Computed values

With PBEsol, we obtain for Ta at the Hf position in Hf2InC MAX phase (25% Ta-doped) a density of states N(E) averaged over approximately EF ± 0.4 eV of 0.316 states/eV per atom.
With HSE06, we obtain for rhombohedral ordered FeSi0.875Ge0.125 (#146) a calculated bandgap of 1.40 eV.
With PBEsol, we obtain for P at the N position (next to 6 Nb) in hexagonal ZrNb3N4 (#187) (1/16 substitution) a density of states N(E) averaged over approximately EF ± 0.4 eV of 0.293 states/eV per atom.
With vdW-DF3-opt1, we obtain for the (100) surface plane of monoclinic V2Mo5 (#12) (film thickness 9.6 Å) (remark: doubtful: it includes the strain energy of another functional's geometry) a surface energy of 3.51 J/m2.
With PET-OMat-S (machine-learned potential), we obtain for monoclinic V9MoW (#8) a cell volume per atom of 13.9 Å^3/atom.
With HSE06, we obtain for MgCdZn2Se4 (Cm) a calculated smallest direct gap of 2.244 eV and a reciprocal of the direction-averaged inverse hole effective mass of 0.372 m_e.
With optB88-vdW, we obtain for a neutral Mg antisite on the Y site in monoclinic Mg9LaY2 (#12) (pure-element reservoirs, 36-atom supercell) (remark: doubtful: it includes the strain energy of another functional's geometry) an E_f of 0.33 eV.
With PBEsol, we obtain for tetragonal HfPt2Cu (#139) a θD^el of 302.8 K.
Calculations on a neutral O interstitial in Ga6N5As (Cm) (24-atom cell, from the pure elements) with PBEsol yield an E_f of -0.47 eV.
With MEAM (force field), we obtain for the (010) surface plane of orthorhombic MoPd5 (#65) (film thickness 5.8 Å) a surface energy of 1.62 J/m2.
Calculations on Sn at the Al position in cubic VMnFeAl (#216) (1/8 substitution) with PBEsol yield a ΔE_sub of 1.16 eV.
With r²SCAN, we obtain for tetragonal La2Rh4GaSn3 (#115) a density of states N(E) averaged over approximately EF ± 0.4 eV of 0.663 states/eV per atom.